scandium monogermanide (ScGe) in I4₁/amd, #141 | DFT-r2SCAN | interband ε2 (0.5 eV) 44 | interband ε2 (0.75 eV) 20 | interband ε2 (1 eV) 23 | interband ε2 (1.25 eV) 19 | interband ε2 (1.5 eV) 14 | interband ε2 (2 eV) 17
Lu-Ni-Sn compound LuNiSn in Pnma, #62 | DFT-r2SCAN | permittivity at 633 nm (ε1) 1.9 | permittivity at 633 nm (ε2) 17